DFT results

With r2SCAN meta-GGA, we obtain for vanadium substituting for Mo (site 1 of 2) in beta-Gd$_2$Mo$_3$O$_{12}$ (P$\bar{4}$2$_1$m) (1 in every 6 substituted) a substitution energy E$_{sub}$ of 1.40 eV.